First-principles data

We ran DFT-HSE06 on the (100) facet of silver gallium telluride [P2$_1$/c] (7.6 Å thick film) and found that its γ$_{surf}$ is 0.0 J/m^2.

When the (100) facet of Au$_2$PdZn$_6$ [C2/m] (4.2 Å thick film) is calculated with DFT-HSE06 (remark: doubtful: it includes the strain energy of another functional's geometry), the γ$_{surf}$ is 1.1 J/m^2.

We ran vdW-DF-C09 on the (010) facet of CuV$_3$ [Cmmm] (5.8 Å thick film) (remark: doubtful: it includes the strain energy of another functional's geometry) and found that its γ$_{surf}$ is 2.9 J/m^2.

When the (11-20) facet of Co$_2$Mo$_3$NiSi$_3$ [P3m1] (7.6 Å thick film) is calculated with DFT-PBEsol, the γ$_{surf}$ is 2.2 J/m^2.

When the (110) facet of Al$_3$MnNi$_2$ [P4/mmm] (4.0 Å thick film) is calculated with DFT (LDA) (remark: doubtful: it includes the strain energy of another functional's geometry), the γ$_{surf}$ is 2.1 J/m^2.

When the (100) facet of orthorhombic CuO$_2$Sr (5.4 Å thick film) is calculated with MACE-MPA-0 (machine-learned potential), the γ$_{surf}$ is 0.9 J/m^2.

When the (001) facet of Cr$_2$S$_4$Zr [C2/m] (5.4 Å thick film) is calculated with LDA+SOC (remark: doubtful: it includes the strain energy of another functional's geometry), the γ$_{surf}$ is 0.4 J/m^2.

When the (001) surface of FeZn2 [I41/amd] (5.4 Å film) is calculated with DFT-HSE06 (remark: doubtful: it includes the strain energy of another functional's geometry), the γ$_{surf}$ is 1.4 J/m^2.

We ran DFT-r2SCAN on the (100) surface of Ca4Sb2N [I4/mmm] (11.8 Å film) and found that its γ$_{surf}$ is 0.8 J/m^2.

We ran SevenNet-l3i5 (machine-learned potential) on the (10-10) facet of Au$_2$CaIn [P6$_3$/mmc] (12.2 Å thick film) and found that its γ$_{surf}$ is 0.7 J/m^2.

We ran PET-MAD-S 1.6 (machine-learned potential) on the (001) facet of Mo$_8$TaW$_2$ [C2/m] (11.9 Å thick film) and found that its γ$_{surf}$ is 3.5 J/m^2.

We ran PET-OMat-S (machine-learned potential) on the (11-20) surface of CrMoCN [P-3m1] (5.5 Å film) and found that its γ$_{surf}$ is 2.7 J/m^2.